## ordered ZnS₀.₅Se₀.₅ (P3m1)
vdW-DF-C09 results
shear modulus (Hill average): 25.80 GPa
Young's modulus (Hill average): 69.44 GPa
elastic constant C11: 103.9 GPa
elastic constant C12: 59.22 GPa
elastic constant C13: 53.07 GPa

## ordered Sc₀.₂₅In₀.₅Al₀.₂₅N (P-42m)
DFT (PBE) results
shear modulus (Hill average): 58.17 GPa
Young's modulus (Hill average): 153.5 GPa
elastic constant C11: 195.4 GPa
elastic constant C12: 118.9 GPa
elastic constant C13: 118.7 GPa